{"formula": "clean (100)-oriented TiN surface", "case": "reaction TiBr4 → TiBr3* + Br*, simulation cell cross-section 1.16 nm²", "xc": "RPBE//r2SCAN+rVV10", "remark": "r2SCAN+rVV10 missed its lab check on barriers", "activation barrier (from the adsorbed state) [eV]": 0.90, "transition-state energy (relative to the separated reactants) [eV]": -1.04}